crystal  space group  case  functional  remark  result
bare α-Al2O3(0001)  -  Cl atom (bonded to Si, and to Al of the surface) of intact adsorbed SiMe3Cl, coverage 0.73 per nm²  r²SCAN on r²SCAN+rVV10 geometries  at best metastable, as a reacted form is lower  Bader charge of Cl (ground state) -0.80 e; Bader charge of Cl (with the core hole, counting its charge) -0.04 e; adsorbate's gain of Bader electrons with the core hole (which overstates the charge transfer) 0.10
Ru(0001) (clean surface)  -  Cl atom (bonded to Mo, and to 2 Ru of the surface; one of 2 alike) of intact adsorbed MoO2Cl2, surface coverage 0.99 nm⁻²  r²SCAN on r²SCAN+rVV10 geometries  partly dissociated, with a bond stretched by over 18%; at best metastable, as a reacted form is lower  Bader charge of Cl (ground state) -0.55 e; Bader charge of Cl (with the core hole, counting its charge) -0.05 e; adsorbate's gain of Bader electrons with the core hole (which overstates the charge transfer) 0.63
Rh(111) (clean surface)  -  Cl atom (bonded to Si, and to Rh of the surface; one of 4 alike) of intact adsorbed Si2Cl6, surface coverage 1.01 nm⁻²  r²SCAN on r²SCAN+rVV10 geometries  at best metastable, as a reacted form is lower  Bader charge of Cl (ground state) -0.70 e; Bader charge of Cl (with the core hole, counting its charge) -0.13 e; adsorbate's gain of Bader electrons with the core hole (which overstates the charge transfer) 0.64
β-Si$_3$N$_4$ (0001) facet functionalized with NH$_2$ at 6.0/nm² and NH at 6.0/nm²  -  Cl atom (bonded to Si; Cl-Si 2.04 Å; one of 4 alike) of intact adsorbed Si2Cl6, surface coverage 0.67 nm⁻²  r²SCAN on r²SCAN+rVV10 geometries  -  Bader charge of Cl (ground state) -0.73 e; Bader charge of Cl (with the core hole, counting its charge) 0.03 e; adsorbate's gain of Bader electrons with the core hole (which overstates the charge transfer) 0.10; range of the initial-state Cl 2p3/2 shifts over the like atoms (highest less lowest) 0.39 eV
Ir(111) (clean surface)  -  Cl atom (bonded to 3 Ir of the surface) of reacted SiMe3Cl (split into C3H9Si (on Ir) and Cl (on Ir)), surface coverage 0.98 nm⁻²  r²SCAN on r²SCAN+rVV10 geometries  other products may be lower  Bader charge of Cl (ground state) -0.37 e; Bader charge of Cl (with the core hole, counting its charge) 0.00 e; adsorbate's gain of Bader electrons with the core hole (which overstates the charge transfer) 0.66
H-terminated Si(100)-(2×1) (one H per dimer atom)  -  Cl atom (in Cl3Hf; bonded to Hf; one of 3 alike) of the adsorbed product of the step Si-H* + HfCl4 → Si-HfCl3* + HCl, surface coverage 0.85 nm⁻²  r²SCAN on r²SCAN+rVV10 geometries  the product may have lower forms; less sure, as electrons probably drifted into a level that the hole pulls down  Bader charge of Cl (with the core hole, counting its charge) 0.10 e; adsorbate's gain of Bader electrons with the core hole (which overstates the charge transfer) 0.31
bare Al(111)  -  Cl atom (bonded to Si, and to Al of the surface; one of 2 alike) of intact adsorbed SiH2Cl2, coverage 0.91 per nm²  r²SCAN on r²SCAN+rVV10 geometries  partly dissociated, with a bond stretched by over 18%; at best metastable, as a reacted form is lower  Bader charge of Cl (ground state) -0.81 e; Bader charge of Cl (with the core hole, counting its charge) -0.13 e; adsorbate's gain of Bader electrons with the core hole (which overstates the charge transfer) 0.42
Cu(111) (clean surface)  -  Cl atom (bonded to Hf) of intact adsorbed HfCp2Cl2, surface coverage 1.14 nm⁻²  r²SCAN on r²SCAN+rVV10 geometries  the hole is probably overscreened in this small cell; a charge-transfer final state, so the main line may lie higher  Bader charge of Cl (with the core hole, counting its charge) -0.01 e; adsorbate's gain of Bader electrons with the core hole (which overstates the charge transfer) 0.76
Mo(110)-(2×1) with 0.5 ML of O in threefold hollow sites  -  Cl atom (bonded to Ta, and to 2 Mo of the surface; one of 2 alike) of intact adsorbed TaCl5, surface coverage 0.89 nm⁻²  r²SCAN on r²SCAN+rVV10 geometries  at best metastable, as a reacted form is lower  Bader charge of Cl (ground state) -0.61 e; Bader charge of Cl (with the core hole, counting its charge) -0.05 e; adsorbate's gain of Bader electrons with the core hole (which overstates the charge transfer) 0.63; range of the initial-state Cl 2p3/2 shifts over the like atoms (highest less lowest) 0.22 eV
hydroxylated monoclinic HfO2(-111), with 2.3 terminal OH and 2.3 bridging OH per nm²  -  Cl atom (bonded to Al, and to Hf of the surface; one of 2 alike) of intact adsorbed AlCl3, coverage 0.76 per nm²  r²SCAN on r²SCAN+rVV10 geometries  -  Bader charge of Cl (ground state) -0.76 e; Bader charge of Cl (with the core hole, counting its charge) -0.01 e; adsorbate's gain of Bader electrons with the core hole (which overstates the charge transfer) 0.18; range of the initial-state Cl 2p3/2 shifts over the like atoms (highest less lowest) 0.23 eV
single Cl atom inserted into amorphous Ti$_{37}$Al$_{27}$C$_{36}$  -  in one cell, at the most stable site, with nearby atoms Ti 2.41, Al 2.43, Ti 2.56, Ti 2.67, Ti 3.06 Å away  r2SCAN meta-GGA  a learned potential made the glass  Bader charge of Cl -0.96 e; rough partial volume of Cl 12.5 Å³; largest displacement of a host atom (one of Al) 1.46 Å
Ta  Im-3m  interstitial Cl, most stable site, Cl next to 6 Ta  r2SCAN meta-GGA  -  Bader charge of Cl -1.29 e; Bader volume of Cl 14.5 Å³
am-SiO$_2$ with a surface OH concentration of 4.1 per nm²  -  Cl atom (in Cl3Ta; bonded to Ta; accepting an H bond from O; Cl-Ta 2.33 Å; one of 2 alike) of the adsorbed product of the step O-H* + O-TaCl4* → (O)2TaCl3* + HCl (earlier: TaCl5 binds at O-H and loses Cl as HCl), surface coverage 0.69 nm⁻²  r²SCAN on r²SCAN+rVV10 geometries  one small patch, and a learned potential made the glass; the surface is metastable, as it has a lower form; the product may have lower forms  Bader charge of Cl (ground state) -0.56 e; Bader charge of Cl (with the core hole, counting its charge) 0.10 e; adsorbate's gain of Bader electrons with the core hole (which overstates the charge transfer) 0.21; range of the initial-state Cl 2p3/2 shifts over the like atoms (highest less lowest) 0.30 eV
am-InGaZnO$_4$ with a surface OH concentration of 6.9 per nm²  -  Cl atom (bonded to In, and to In of the surface) of intact adsorbed InCl3, surface coverage 0.86 nm⁻²  r²SCAN on r²SCAN+rVV10 geometries  one small patch, and a learned potential made the glass; the surface is metastable, as it has a lower form; partly dissociated, with a bond stretched by over 18%; a bond of the surface opens  Bader charge of Cl (ground state) -0.64 e; Bader charge of Cl (with the core hole, counting its charge) 0.04 e; adsorbate's gain of Bader electrons with the core hole (which overstates the charge transfer) 0.25
4H-carborundum  -  chlorine-on-carbon substitution complexed with an interstitial hydrogen atom, 4H polytype, charge 0, on the C site with 4 Si at 1.88 to 1.90 Å, atom: Cl with 4 Si at 2.21 to 2.61 Å, part of the defect  r2SCAN meta-GGA  -  Bader charge of Cl (ground state) -0.89 e
W(110) (clean surface)  -  Cl atom (bonded to 3 W of the surface; one of 2 alike) of reacted Cl2 (split into 2 × Cl (on W)), surface coverage 0.88 nm⁻²  r²SCAN on r²SCAN+rVV10 geometries  other products may be lower  Bader charge of Cl (ground state) -0.64 e; Bader charge of Cl (with the core hole, counting its charge) -0.13 e; adsorbate's gain of Bader electrons with the core hole (which overstates the charge transfer) 0.51
pristine NiSi(010) in the Pnma setting with b as the smallest lattice parameter  -  Cl atom (bonded to Si of the surface; one of 2 alike) of reacted Cl2 (split into 2 × Cl (on Si)), surface coverage 0.89 nm⁻²  r²SCAN on r²SCAN+rVV10 geometries  the thin slab distorts; the surface is metastable, as it has a lower form; other products may be lower  Bader charge of Cl (ground state) -0.76 e; Bader charge of Cl (with the core hole, counting its charge) -0.08 e; adsorbate's gain of Bader electrons with the core hole (which overstates the charge transfer) 0.34
2H-tungsten(IV) sulfide  No. 194  chlorine-on-sulfur substitution complexed with an interstitial hydrogen atom, 2H polytype, at the measured lattice, charge 0, atom: Cl with 2 W at 2.54 Å and 6 S at 2.81 to 3.24 Å, part of the defect  r2SCAN meta-GGA  -  Bader charge of Cl (ground state) -0.51 e
bare RuAl(110)  -  Cl atom (bonded to Mo) of intact adsorbed MoCl5, coverage 1.00 per nm²  r²SCAN on r²SCAN+rVV10 geometries  at best metastable, as a reacted form is lower  Bader charge of Cl (ground state) -0.49 e
TiSi$_2$(001) (Strukturbericht C54, clean surface)  -  Cl atom (bonded to Ti of the surface) of reacted ClF3 (split into Cl (on Ti) and 3 × F (on Ti)), surface coverage 0.64 nm⁻²  r²SCAN on r²SCAN+rVV10 geometries  the thin slab distorts; the surface is metastable, as it has a lower form; other products may be lower  Bader charge of Cl (ground state) -0.61 e; Bader charge of Cl (with the core hole, counting its charge) 0.00 e; adsorbate's gain of Bader electrons with the core hole (which overstates the charge transfer) 0.43
bare Ge(100), with buckled dimers (p(2×2))  -  Cl atom (in ClMoO2; bonded to Mo) of the adsorbed product of the step MoO2Cl2 → MoO2Cl* + Cl*, coverage 0.78 per nm²  r²SCAN on r²SCAN+rVV10 geometries  the product may have lower forms  Bader charge of Cl (ground state) -0.48 e